Within r2SCAN+rVV10, C26H36N2O10Zn in C2 is found to have an E_form of -0.39 eV/atom. La2Ni3PtSi4 in P-4m2 was studied in r2SCAN meta-GGA, where its mean La Bader volume equals 19.6 Å3, its mean Ni Bader volume equals 14.5 Å3, its mean Pt Bader volume equals 22.4 Å3 and its mean Si Bader volume equals 15.1 Å3. ZnAl2Se4 in Pm was studied in r2SCAN+SOC, where its spin splitting ΔEVB equals 0.00 meV, its conduction-band spin splitting equals 0.00 meV and its spin-splitting parameter α of the conduction band equals 0.13 eV Å. Within r2SCAN meta-GGA, PtCu4Au in Immm is found to have an average Pt Bader charge of -0.59 e, an average Cu Bader charge of 0.25 e and an average Au Bader charge of -0.40 e. Within r2SCAN+rVV10, Sn4AsSeS2 in P2/m is found to have a plasma frequency of 4.34 eV, a r.m.s. Fermi speed of 7.58 ×10⁵ m/s, a ρλ of 21.0 ×10⁻¹⁶ Ω m², a min. plasma freq. of 3.97 eV, a largest principal plasma frequency of 4.55 eV and a ρ × λ (best axis) of 18.9 ×10⁻¹⁶ Ω m². Sr2RhGa3 in P63/mmc was studied in r2SCAN meta-GGA, where its average Sr Bader charge equals 1.27 e, its average Rh Bader charge equals -1.13 e and its average Ga Bader charge equals -0.47 e. BaLaNiRuO6 in I-4 was studied in r2SCAN+U shifted to the HSE06 gap, where its refractive index for 589 nm light polarised normal to the c axis equals 2.58 and its refractive index along the c axis at 589 nm equals 2.60. BaLa2CoS5 in I4/mcm was studied in r2SCAN meta-GGA, where its bulk modulus B0 equals 63 GPa. Within r2SCAN meta-GGA, CaAg6Ga2 in P4/mmm (remark: metallic, and in good metals electrons carry most of the heat) is found to have a bulk modulus divided by modulus of rigidity of 3.17, a speed of sound (longitudinal) of 3.77 km/s, a shear sound velocity of 1.78 km/s, an average acoustic velocity of 2.00 km/s, a Debye temperature of 223 K and a κ_min of 0.57 W/mK. Within r2SCAN meta-GGA, Ag2PbCuF8 in P-1 is found to have an E_form of -1.73 eV/atom. NiRuIrPt in P4mm was studied in r2SCAN meta-GGA, where its magnitude of the Ni spin magnetic moment with spin-orbit coupling equals 0.62 Bohr magnetons and its net μ_spin (SOC) equals 0.64 μB per formula unit. Within r2SCAN+U, CsAg2PuBr6 in P-1 is found to have a μ_0M_s of 0.15 T. La4NS3Cl3 in P63mc was studied in r2SCAN meta-GGA, where its mean La Bader volume equals 20.7 Å3, its mean N Bader volume equals 14.5 Å3, its mean S Bader volume equals 28.1 Å3 and its mean Cl Bader volume equals 29.9 Å3. Y2ZrIr4Ga3 in P-4m2 was studied in r2SCAN meta-GGA, where its reflectance at 450 nm equals 51 %, its reflectance at 550 nm equals 46 %, its reflectance at 633 nm equals 47 % and its reflectance at 650 nm equals 47 %. La2C2Se in C2/c was studied in r2SCAN meta-GGA, where its EFG Vzz (Se) equals -1.20 ×10²¹ V/m² and its Se quadrupolar asymmetry parameter ηQ equals 0.39. Mn3CrTe8 in R-3m was studied in r2SCAN+rVV10 (remark: metallic, and in good metals electrons carry most of the heat), where its bulk modulus divided by modulus of rigidity equals 2.43, its speed of sound (longitudinal) equals 2.74 km/s, its shear sound velocity equals 1.41 km/s, its average acoustic velocity equals 1.58 km/s, its Debye temperature equals 157 K and its κ_min equals 0.34 W/mK. Within r2SCAN meta-GGA, Ba2Ir3CuSb4 in P-4m2 is found to have an Im ε_inter at ħω = 3 eV of 6.6 and an Im ε_inter at ħω = 5 eV of 8.3. CsRbSiSe2S in C2/m was studied in r2SCAN+rVV10, where its calculated band gap equals 2.89 eV. Within r2SCAN+rVV10, Rb3TlW2S8 in P-3m1 is found to have an EFG Vzz (Tl) of -5.30 ×10²¹ V/m², a Tl quadrupolar asymmetry parameter ηQ of 0.00, an EFG Vzz (W) of -5.37 ×10²¹ V/m² and a W quadrupolar asymmetry parameter ηQ of 0.00. Ce4IrBr5 in C2/m was studied in r2SCAN+U, where its net spin moment equals 0.60 Bohr magnetons per atom. Li2NpMoO6 in R3 was studied in r2SCAN shifted to the HSE06 gap, where its calculated onset–gap separation (E_onset − E_gap) equals 0.01 eV, its threshold energy for direct absorption of 10 per micrometer equals 2.52 eV, its absorption coefficient at 589 nm from direct transitions equals 0.00 per μm and its η_max of an ideal 0.5 μm thick solar cell (direct transitions only) equals 13.5 %. TlNpCl6 in P-31c was studied in r2SCAN+U, where its atomic volume equals 32.9 Å³/atom. Within r2SCAN+rVV10, Mg2AuAlSe4 in I-42m is found to have a mh (∥ ab) of 2.0 m0 and a c-axis hole mass mh,c of 6.3 m0. Within r2SCAN+rVV10, NaLiGaI3 in P21/m is found to have a magnitude of the Li quadrupole coupling constant of 0.026 MHz, a position of the highest-frequency peak in the lithium NQR spectrum of 0.013 MHz, an EFG Vzz (Ga) of -0.67 ×10²¹ V/m², a Ga quadrupolar asymmetry parameter ηQ of 0.22, a magnitude of the Ga quadrupole coupling constant of 2.76 MHz and a position of the highest-frequency peak in the gallium NQR spectrum of 1.39 MHz. Within r2SCAN meta-GGA, Li3LaSm2Se6 in C2/m (remark: 4f levels left out) is found to have a distance to the convex hull of 12 meV atom⁻¹ and a mass density of 5.20 g/cm3. MgCuAu2 in P4/mmm was studied in r2SCAN meta-GGA, where its density of states at the Fermi level with spin-orbit coupling equals 0.28 per eV per atom. Within r2SCAN+rVV10, K3Ho3NpS8 in R-3m is found to have a minimum Np–S interatomic distance of 2.71 Å, a minimum Ho–S interatomic distance of 2.73 Å and a minimum K–S interatomic distance of 3.18 Å. HfZrAs in Pnma was studied in r2SCAN meta-GGA, where its optical absorption per unit volume of a small spherical particle in water between 400 and 700 nm equals 14 μm²/μm³ and its optical absorption per unit volume of a small spherical particle in water between 700 and 1350 nm equals 4.9 μm²/μm³. Co2Pd2Pt5 in P-1 was studied in r2SCAN meta-GGA, where its m(Co) equals 2.30 Bohr magnetons and its m(Pd) equals 0.32 Bohr magnetons. YMg14Zr in P-6m2 was studied in r2SCAN meta-GGA, where its Y-4d N(EF) per eV per Y atom equals 2.03 and its Zr-4d N(EF) per eV per Zr atom equals 1.96. Within r2SCAN+rVV10 shifted to the HSE06 gap, C5H4N2O2 in Pnma is found to have a refractive index na at 589 nm of 1.93, a refractive index n along [010] at λ = 589 nm of 1.47 and a refractive index along the c axis at 589 nm of 1.91. Th3PN3 in R-3 was studied in r2SCAN meta-GGA, where its conduction-band effective mass equals 0.50 m0.